Simulation summary

paired Sc_Al and V_N at the 180° DW on (21-30) in wz-AlN, IDB*, kink density 1 per 2.5 cells, wall displacement via kink migration, defect charge state q = +1, located at (0.333, 0.667, 0) and (0.333, 0.667, -0.5) in the non-polar reference (parent) cell, wall coverage one per 82 Å²
functional: r2SCAN on r2SCAN+rVV10 geometries
remark: not checked against measurements; uncorrected for its images' field, which can attract the wall
E_b to the domain wall (positive if attractive): 0.247 eV
magnitude of the energy change of the defect from one domain to the other: 0.211 eV

N dopant on the O site at the 180° (100) domain wall in orthorhombic Pca2_1 Hf0.5Zr0.5O2, tetragonal pattern maintained, in-register polar layers, cation planes alternating along the c axis, defect charge -1, position (0.25, 0.75, 0.25) in nonpolar parent coordinates, O site with CN = 3, DW area per defect 51 Å²
functional: LDA on r2SCAN+rVV10 geometries
remark: not checked against measurements; the fixed cell favours places midway through a step; uncorrected for its images' field, which can attract the wall
E_b to the domain wall (positive if attractive): -0.034 eV

Al in place of Hf paired with a vacancy of O at the 180° domain wall on (100) in polar orthorhombic (Pca21) HfO2, with the tetragonal pattern kept and the polar layers in register, charge +1, defect at (0, 0, 0) and (0.25, -0.25, 0.25) of the non-polar parent's cell, 3-fold O site, one defect per 51 Å² of wall
functional: r2SCAN+rVV10
remark: not checked against measurements; the wall slides freely from some places; the fixed cell favours places midway through a step; uncorrected for its images' field, which can attract the wall
E_b to the domain wall (positive if attractive): 0.254 eV

Ta in place of Hf paired with N in place of O at the 180° domain wall on (010) in polar orthorhombic (Pca21) HfO2, with the tetragonal pattern reversed and the polar layers in register, which is locally Pbca, charge 0, defect at (0, 0, 0) and (0.25, -0.25, -0.25) of the non-polar parent's cell, 3-fold O site, one defect per 53 Å² of wall
functional: r2SCAN on r2SCAN+rVV10 geometries
remark: not checked against measurements
E_b to the domain wall (positive if attractive): -0.005 eV
magnitude of the energy change of the defect from one domain to the other: 0.435 eV

Zr in place of Hf at the 180° domain wall on (010) in polar orthorhombic (Pca21) HfO2, with the tetragonal pattern reversed and the polar layers in register, which is locally Pbca, at +1% biaxial strain across the polar axis, charge 0, defect at (0, 0, 0) of the non-polar parent's cell, one defect per 53 Å² of wall
functional: PBEsol on r2SCAN+rVV10 geometries
remark: not checked against measurements
E_b to the domain wall (positive if attractive): 0.001 eV
magnitude of the energy change of the defect from one domain to the other: 0.000 eV

Y on the Hf sublattice paired with a missing O atom at the 180° ferroelectric domain wall on (010) in polar orthorhombic (Pca2₁) HfO2, tetragonal mode unflipped at the wall, zero polar-layer shift, total defect charge +1, sites (0, 0, 0) and (0.25, -0.25, 0.25) of the nonpolar prototype cell, 3-fold O site, areal pair density 1/(53 Å²)
functional: LDA on r2SCAN+rVV10 geometries
remark: not checked against measurements; the wall slides freely from some places; the wall is held partway through a step, so it depends on the defects' spacing; uncorrected for its images' field, which can attract the wall
E_b to the domain wall (positive if attractive): 0.531 eV

Sc_Ga–Sc_Ga complex at the 180° (21-30) DW in wurtzite-phase GaN, IDB*, kink density 1 per 2.5 cells, wall displacement via kink migration, defect charge state q = 0, located at (0.333, 0.667, 0) and (-0.333, 0.333, -0.5) in the non-polar reference (parent) cell, wall coverage one per 87 Å²
functional: PBEsol on r2SCAN+rVV10 geometries
remark: not checked against measurements
E_b to the domain wall (positive if attractive): 0.222 eV
magnitude of the energy change of the defect from one domain to the other: 0.000 eV

F dopant on the O site at the 180° (100) domain wall in orthorhombic Pca2_1 Hf0.5Zr0.5O2, with the tetragonal pattern reversed and the polar layers in register, cations ordered in planes that alternate along c, charge +1, defect at (0.25, 0.75, 0.25) of the non-polar parent's cell, 3-fold O site, one defect per 51 Å² of wall
functional: PBEsol on r2SCAN+rVV10 geometries
remark: not checked against measurements; uncorrected for its images' field, which can attract the wall
E_b to the domain wall (positive if attractive): 0.273 eV
magnitude of the energy change of the defect from one domain to the other: 0.005 eV

Er dopant on the Hf site at the 180° (010) domain wall in orthorhombic Pca2_1 Hf0.5Zr0.5O2, Pbca-like wall with tetragonal mode reversed and polar layers in registry, layered cation order along c, q = -1, defect at (0, 0, 0) in the nonpolar parent cell, one defect per 53 Å² of wall
functional: HSE06 on r2SCAN+rVV10 geometries
remark: not checked against measurements; uncorrected for its images' field, which can attract the wall
E_b to the domain wall (positive if attractive): 0.046 eV
magnitude of the energy change of the defect from one domain to the other: 0.001 eV

Zn on the Al site at the 180° domain boundary on the (10-10) plane in wurtzite AlN, inversion boundary IDB* with zigzag structure, defect with q = -1, periodic wall area 93 Å² per defect
functional: HSE06 on r2SCAN+rVV10 geometries
remark: not checked against measurements; uncorrected for its images' field, which can attract the wall
E_b to the domain wall (positive if attractive): 0.053 eV
magnitude of the energy change of the defect from one domain to the other: 0.000 eV

Si on the Al site at the 180° domain boundary on the (21-30) plane in wurtzite AlN, IDB* wall with one kink per 2.5 unit cells, moving by kink propagation, q = +1, wall area per defect 123 Å²
functional: HSE06 on r2SCAN+rVV10 geometries
remark: not checked against measurements; uncorrected for its images' field, which can attract the wall
E_b to the domain wall (positive if attractive): 0.099 eV
magnitude of the energy change of the defect from one domain to the other: 0.000 eV

Gd in place of Hf at the 180° domain wall on (100) in polar orthorhombic (Pca21) Hf0.5Zr0.5O2, with the tetragonal pattern kept and the polar layers in register, cations ordered in planes that alternate along c, charge -1, defect at (0, 0, 0) of the non-polar parent's cell, one defect per 51 Å² of wall
functional: HSE06 on r2SCAN+rVV10 geometries
remark: not checked against measurements; the two domains differ here, though by symmetry they shouldn't; the fixed cell favours places midway through a step; uncorrected for its images' field, which can attract the wall
E_b to the domain wall (positive if attractive): 0.002 eV

Mg in place of Al at the 180° domain wall on (10-10) in wurtzite AlN, the zigzag inversion boundary IDB*, charge -1, one defect per 93 Å² of wall
functional: LDA on r2SCAN+rVV10 geometries
remark: not checked against measurements; uncorrected for its images' field, which can attract the wall
E_b to the domain wall (positive if attractive): 0.090 eV
magnitude of the energy change of the defect from one domain to the other: 0.000 eV

Hf on the Ga site at the 180° domain boundary on the (21-30) plane in wurtzite GaN, IDB* wall with one kink per 2.5 unit cells, moving by kink propagation, q = +1, wall area per defect 87 Å²
functional: PBEsol on r2SCAN+rVV10 geometries
remark: not checked against measurements; uncorrected for its images' field, which can attract the wall
E_b to the domain wall (positive if attractive): 0.126 eV
magnitude of the energy change of the defect from one domain to the other: 0.000 eV

Si_Al–C_N complex at the 180° domain wall lying in the (10-10) plane of wurtzite AlN, zigzag polarity-inversion boundary IDB*, defect charge 0, crystal coordinates (0.333, 0.667, 0) and (-0.333, 0.333, 0) on the nonpolar parent's axes, one defect per 93 Å² of interface
functional: HSE06 on r2SCAN+rVV10 geometries
remark: not checked against measurements
E_b to the domain wall (positive if attractive): 0.057 eV
magnitude of the energy change of the defect from one domain to the other: 0.000 eV

vacancy of Pb at the head-to-tail 90° domain wall on (101) in tetragonal PbTiO3, net defect charge -2, site x = 0, y = 0, z = 0 in the nonpolar parent's cell, 89 Å² of domain boundary per defect
functional: LDA on r2SCAN+rVV10 geometries
remark: not checked against measurements; the periodic cell distorts the wall's potential step; uncorrected for its images' field, which can attract the wall
E_b to the domain wall (positive if attractive): 0.072 eV
magnitude of the energy change of the defect from one domain to the other: 0.000 eV

a vacancy of O at the 180° domain wall on (010) in polar orthorhombic (Pca21) HfO2, with the tetragonal pattern kept and the polar layers in register, at -1% biaxial strain across the polar axis, charge +2, defect at (0.25, 0.25, 0.25) of the non-polar parent's cell, 4-fold O site, one defect per 53 Å² of wall
functional: PBEsol on r2SCAN+rVV10 geometries
remark: not checked against measurements; the wall slides freely from some places; the wall is held partway through a step, so it depends on the defects' spacing; uncorrected for its images' field, which can attract the wall
E_b to the domain wall (positive if attractive): 0.850 eV

Sr dopant on the Hf site at the 180° (010) domain wall in orthorhombic Pca2_1 HfO2, Pbca-like wall, tetragonal mode reversed, polar layers in registry, charge state -2, defect at (0, 0, 0) in the nonpolar parent cell, one defect per 53 Å² of wall
functional: LDA on r2SCAN+rVV10 geometries
remark: not checked against measurements; uncorrected for its images' field, which can attract the wall
E_b to the domain wall (positive if attractive): 0.094 eV
magnitude of the energy change of the defect from one domain to the other: 0.000 eV

Mg in place of Al paired with O in place of N at the 180° domain wall on (10-10) in wurtzite AlN, the zigzag inversion boundary IDB*, charge 0, defect at (0.333, 0.667, 0) and (-0.333, 0.333, 0) of the non-polar parent's cell, one defect per 93 Å² of wall
functional: HSE06 on r2SCAN+rVV10 geometries
remark: not checked against measurements
E_b to the domain wall (positive if attractive): 0.209 eV
magnitude of the energy change of the defect from one domain to the other: 0.000 eV

niobium substituted for titanium at the head-to-tail 90° (101) domain boundary in tetragonal PbTiO3, net defect charge +1, site x = 0.5, y = 0.5, z = 0.5 in the nonpolar parent's cell, 89 Å² of domain boundary per defect
functional: LDA on r2SCAN+rVV10 geometries
remark: not checked against measurements; the periodic cell distorts the wall's potential step; uncorrected for its images' field, which can attract the wall
E_b to the domain wall (positive if attractive): 0.060 eV
magnitude of the energy change of the defect from one domain to the other: 0.004 eV

V_O at the 180° domain wall parallel to (110) in the polar orthorhombic Pca2₁ phase of Hf0.5Zr0.5O2, with the tetragonal pattern reversed and the polar layers in register, cations ordered in planes that alternate along c, charge 0, defect at (0.25, 0.25, 0.25) of the non-polar parent's cell, 4-fold O site, one defect per 74 Å² of wall
functional: r2SCAN on r2SCAN+rVV10 geometries
remark: not checked against measurements
E_b to the domain wall (positive if attractive): 0.037 eV
magnitude of the energy change of the defect from one domain to the other: 0.028 eV

complex of B-for-Al and Sc-for-Al substitutions at a (21-30)-plane 180° domain wall in the wurtzite phase of AlN, IDB*, kink density 1 per 2.5 cells, wall displacement via kink migration, defect charge state q = 0, located at (0.333, 0.667, 0) and (-0.667, -0.333, 0) in the non-polar reference (parent) cell, wall coverage one per 82 Å²
functional: LDA on r2SCAN+rVV10 geometries
remark: not checked against measurements
E_b to the domain wall (positive if attractive): 0.239 eV
magnitude of the energy change of the defect from one domain to the other: 0.000 eV

La dopant on the Hf site at the 180° (010) domain wall in orthorhombic Pca2_1 Hf0.5Zr0.5O2, tetragonal distortion pattern retained, polar layers in registry, alternating (001) cation planes, q = -1, defect at fractional coordinates (0, 0, 0) of the nonpolar parent, 53 Å² of wall per defect
functional: HSE06 on r2SCAN+rVV10 geometries
remark: not checked against measurements; the wall slides freely from some places; uncorrected for its images' field, which can attract the wall
E_b to the domain wall (positive if attractive): 0.185 eV

Na_Pb substitutional defect at the 180° DW on (100) in tetragonal PbTiO3, a, b lattice-matched to SrTiO3, defect charge -1 e, position (0, 0, 0) in fractions of the non-polar parent unit cell, 1 defect/65 Å² of domain wall
functional: LDA on r2SCAN+rVV10 geometries
remark: not checked against measurements; uncorrected for its images' field, which can attract the wall
E_b to the domain wall (positive if attractive): 0.105 eV
magnitude of the energy change of the defect from one domain to the other: 0.001 eV

N dopant on the O site at the 180° (010) domain wall in orthorhombic Pca2_1 HfO2, with the tetragonal pattern kept and the polar layers in register, at -1% biaxial strain across the polar axis, charge -1, defect at (0.25, 0.75, 0.25) of the non-polar parent's cell, 3-fold O site, one defect per 53 Å² of wall
functional: LDA on r2SCAN+rVV10 geometries
remark: not checked against measurements; the wall slides freely from some places; the wall is held partway through a step, so it depends on the defects' spacing; uncorrected for its images' field, which can attract the wall
E_b to the domain wall (positive if attractive): 0.399 eV

Ti in place of Hf at the 180° domain wall on (100) in polar orthorhombic (Pca21) Hf0.5Zr0.5O2, with the tetragonal pattern reversed and the polar layers in register, cations ordered in planes that alternate along c, charge 0, defect at (0, 0, 0) of the non-polar parent's cell, one defect per 51 Å² of wall
functional: HSE06 on r2SCAN+rVV10 geometries
remark: not checked against measurements; the wall slides freely from some places; the wall is held partway through a step, so it depends on the defects' spacing
E_b to the domain wall (positive if attractive): 0.146 eV

Si on the Ga site at the 180° domain boundary on the (21-30) plane in wurtzite GaN, IDB* wall with one kink per 2.5 unit cells, moving by kink propagation, q = +1, wall area per defect 87 Å²
functional: LDA on r2SCAN+rVV10 geometries
remark: not checked against measurements; uncorrected for its images' field, which can attract the wall
E_b to the domain wall (positive if attractive): 0.185 eV
magnitude of the energy change of the defect from one domain to the other: 0.000 eV

Ta dopant on the Hf site at the 180° (100) domain wall in orthorhombic Pca2_1 Hf0.5Zr0.5O2, with the tetragonal pattern reversed and the polar layers in register, cations ordered in planes that alternate along c, charge +1, defect at (0, 0, 0) of the non-polar parent's cell, one defect per 51 Å² of wall
functional: LDA on r2SCAN+rVV10 geometries
remark: not checked against measurements; uncorrected for its images' field, which can attract the wall
E_b to the domain wall (positive if attractive): 0.077 eV
magnitude of the energy change of the defect from one domain to the other: 0.003 eV

Hf_Ti substitutional defect at the 180° DW on (100) in tetragonal PbTiO3, a, b lattice-matched to SrTiO3, defect charge 0 e, position (0.5, 0.5, 0.5) in fractions of the non-polar parent unit cell, 1 defect/65 Å² of domain wall
functional: LDA on r2SCAN+rVV10 geometries
remark: not checked against measurements
E_b to the domain wall (positive if attractive): 0.083 eV
magnitude of the energy change of the defect from one domain to the other: 0.002 eV

La on the Hf sublattice paired with a missing O atom at the 180° ferroelectric domain wall on (100) in polar orthorhombic (Pca2₁) HfO2, tetragonal mode unflipped at the wall, zero polar-layer shift, total defect charge +1, sites (0.5, 0, 0.5) and (0.25, -0.25, 0.25) of the nonpolar prototype cell, 3-fold O site, areal pair density 1/(51 Å²)
functional: PBEsol on r2SCAN+rVV10 geometries
remark: not checked against measurements; the defect changes its form as the wall passes; a layer can be half reversed, so the wall's places are only nominal; the wall slides freely from some places; the fixed cell favours places midway through a step; uncorrected for its images' field, which can attract the wall
E_b to the domain wall (positive if attractive): 0.316 eV

Te in place of Hf at the 180° domain wall on (010) in polar orthorhombic (Pca21) Hf0.5Zr0.5O2, with the tetragonal pattern reversed and the polar layers in register, which is locally Pbca, cations ordered in planes that alternate along c, charge 0, defect at (0, 0, 0) of the non-polar parent's cell, one defect per 53 Å² of wall
functional: PBEsol on r2SCAN+rVV10 geometries
remark: not checked against measurements
E_b to the domain wall (positive if attractive): 0.027 eV
magnitude of the energy change of the defect from one domain to the other: 0.000 eV

In in place of Ga at the 180° domain wall on (21-30) in wurtzite GaN, an IDB* with a kink every 2½ cells, whose step moves those kinks, charge 0, one defect per 87 Å² of wall
functional: LDA on r2SCAN+rVV10 geometries
remark: not checked against measurements
E_b to the domain wall (positive if attractive): 0.016 eV
magnitude of the energy change of the defect from one domain to the other: 0.000 eV